DFT results

Calculations on V$_2$Ru$_2$Pt$_3$Au (Fmmm, orthorhombic) with SevenNet-l3i5 (machine-learned potential) yield an elastic Debye temperature of 321.6 K.